Computed values

Within DFT (PBEsol), V2CoN3 (R-3m) is found to have a ρ of 6.91 g/cm^3, a ΔE vs. competing phases of 86 meV atom⁻¹ and a density of states at the Fermi level of 0.28 per eV per atom. In experiments on VBiO4 (pucherite, Pbcn), the density is 6.69 g/cm³. VBiO4 (C2) was studied in DFT (r2SCAN), where its ρ equals 6.87 g/cm^3, its ΔE vs. competing phases equals 140 meV atom⁻¹ and its cohesive energy (E_coh) equals 5.03 eV atom⁻¹. Within r2SCAN+U, V6BaO16 (P-1) is found to have a ρ of 3.44 g/cm^3 and a ΔE vs. competing phases of 9 meV atom⁻¹. Within DFT (r2SCAN), NiBa2O4 (I4/mmm) is found to have a ρ of 6.48 g/cm^3, a ΔE vs. competing phases of 100 meV atom⁻¹, a cohesive energy (E_coh) of 4.96 eV atom⁻¹ and a density of states at the Fermi level of 0.65 per eV per atom. PdMgC (P4_2/mmc) was studied in DFT (r2SCAN), where its ρ equals 5.57 g/cm^3, its ΔE vs. competing phases equals 867 meV atom⁻¹, its cohesive energy (E_coh) equals 4.09 eV atom⁻¹ and its density of states at the Fermi level equals 0.53 per eV per atom. Fe22Ni7O40 (P-1) was studied in r2SCAN+U, where its ρ equals 5.18 g/cm^3 and its ΔE vs. competing phases equals 10 meV atom⁻¹. Cu3CaO4 (P4/mmm) was studied in r2SCAN+U+rVV10, where its ρ equals 5.17 g/cm^3 and its ΔE vs. competing phases equals 81 meV atom⁻¹. Within r2SCAN+rVV10, ZnGe2P2 (P-3m1) is found to have a ρ of 5.02 g/cm^3, a ΔE vs. competing phases of 303 meV atom⁻¹, a cohesive energy (E_coh) of 3.30 eV atom⁻¹ and a density of states at the Fermi level of 0.18 per eV per atom. Within r2SCAN+rVV10, RuO3 (P2_1) is found to have a ρ of 4.23 g/cm^3, a ΔE vs. competing phases of 207 meV atom⁻¹ and a cohesive energy (E_coh) of 4.55 eV atom⁻¹. ZrO5C2 (R-3m) was studied in r2SCAN+rVV10, where its ρ equals 2.47 g/cm^3, its ΔE vs. competing phases equals 161 meV atom⁻¹ and its cohesive energy (E_coh) equals 6.50 eV atom⁻¹. CuCoO5As (Pnnm) was studied in r2SCAN+U+rVV10, where its ρ equals 4.47 g/cm^3 and its ΔE vs. competing phases equals 69 meV atom⁻¹. Mn4CrC3 (Cmcm) was studied in DFT (r2SCAN), where its ρ equals 6.48 g/cm^3, its ΔE vs. competing phases equals 64 meV atom⁻¹, its cohesive energy (E_coh) equals 4.90 eV atom⁻¹ and its density of states at the Fermi level equals 0.35 per eV per atom. RuCu2O6 (P-1) was studied in DFT (r2SCAN), where its ρ equals 5.37 g/cm^3, its ΔE vs. competing phases equals 66 meV atom⁻¹, its cohesive energy (E_coh) equals 4.16 eV atom⁻¹ and its density of states at the Fermi level equals 0.08 per eV per atom. Within DFT (r2SCAN), LiAsN2 (I-42d) is found to have a ρ of 4.21 g/cm^3, a ΔE vs. competing phases of 49 meV atom⁻¹ and a cohesive energy (E_coh) of 3.75 eV atom⁻¹. Within r2SCAN+rVV10, Ca3C3Te (P-6m2) is found to have a ρ of 3.33 g/cm^3 and a cohesive energy (E_coh) of 5.25 eV atom⁻¹. IrWO5 (P21) was studied in r2SCAN+rVV10, where its ρ equals 9.67 g/cm^3, its cohesive energy (E_coh) equals 6.01 eV atom⁻¹ and its density of states at the Fermi level equals 0.204 per eV per atom. Bi3Ag3NiSc (Pmm2) (without spin polarization) was studied in r2SCAN+rVV10, where its ρ equals 9.71 g/cm^3, its cohesive energy (E_coh) equals 3.48 eV atom⁻¹ and its density of states at the Fermi level equals 0.285 per eV per atom. Sr4FeCu2ZnGe4 (P3m1) was studied in DFT (r2SCAN), where its ρ equals 5.14 g/cm^3, its cohesive energy (E_coh) equals 3.50 eV atom⁻¹ and its density of states at the Fermi level equals 0.313 per eV per atom. SnV2O5 (Cmcm) was studied in r2SCAN+U, where its ρ equals 5.10 g/cm^3 and its ΔE vs. competing phases equals 40 meV atom⁻¹. AlMn3MoAs4 (C2/m) was studied in r2SCAN+rVV10, where its ρ equals 6.37 g/cm^3, its cohesive energy (E_coh) equals 3.95 eV atom⁻¹ and its density of states at the Fermi level equals 0.411 per eV per atom. Within r2SCAN+rVV10, SnOHBr (C2/m) is found to have a ρ of 4.88 g/cm^3, a ΔE vs. competing phases of 6 meV atom⁻¹ and a cohesive energy (E_coh) of 3.61 eV atom⁻¹. Mn2ZnSiS5 (C222) was studied in r2SCAN+rVV10, where its ρ equals 3.23 g/cm^3, its ΔE vs. competing phases equals 37 meV atom⁻¹ and its cohesive energy (E_coh) equals 4.14 eV atom⁻¹. Mn2N3 (Pbca) was studied in DFT (r2SCAN), where its ρ equals 3.83 g/cm^3, its cohesive energy (E_coh) equals 4.13 eV atom⁻¹ and its density of states at the Fermi level equals 0.408 per eV per atom. Within r2SCAN+U+rVV10, MnInO5As (P2_1/c) is found to have a ρ of 5.63 g/cm^3 and a ΔE vs. competing phases of 20 meV atom⁻¹. CrFeCuO3 (P-1) was studied in r2SCAN+U, where its ρ equals 5.90 g/cm^3, its ΔE vs. competing phases equals 77 meV atom⁻¹ and its density of states at the Fermi level equals 0.14 per eV per atom. IrOF4 (P-1) was studied in DFT (r2SCAN), where its ρ equals 5.42 g/cm^3 and its cohesive energy (E_coh) equals 3.66 eV atom⁻¹. Experimentally, SbAs (hexagonal, R-3m) has a density of 6 g/cm³ (298 K). Within r2SCAN+D4, SbAs (C2/m) is found to have a ρ of 5.91 g/cm^3, a ΔE vs. competing phases of 25 meV atom⁻¹ and a density of states at the Fermi level of 0.04 per eV per atom. Within DFT (r2SCAN), Mn4ThSb12 (Im-3) is found to have a ρ of 7.31 g/cm^3, a ΔE vs. competing phases of 120 meV atom⁻¹, a cohesive energy (E_coh) of 3.06 eV atom⁻¹ and a density of states at the Fermi level of 0.62 per eV per atom. Within DFT (r2SCAN), Al6Ge (Amm2) is found to have a ρ of 3.24 g/cm^3, a ΔE vs. competing phases of 13 meV atom⁻¹ and a density of states at the Fermi level of 0.31 per eV per atom. Within DFT (r2SCAN), Fe2Ti (P6_3/mmc) is found to have a ρ of 6.66 g/cm^3, a ΔE vs. competing phases of 5 meV atom⁻¹, a cohesive energy (E_coh) of 4.88 eV atom⁻¹ and a density of states at the Fermi level of 0.64 per eV per atom. Within r2SCAN+rVV10, Mg2SiSe4 (I-4) is found to have a ρ of 3.70 g/cm^3, a ΔE vs. competing phases of 72 meV atom⁻¹ and a cohesive energy (E_coh) of 3.76 eV atom⁻¹. Mo2HfO5 (P-1) was studied in DFT (r2SCAN), where its ρ equals 7.91 g/cm^3, its ΔE vs. competing phases equals 158 meV atom⁻¹ and its cohesive energy (E_coh) equals 6.43 eV atom⁻¹.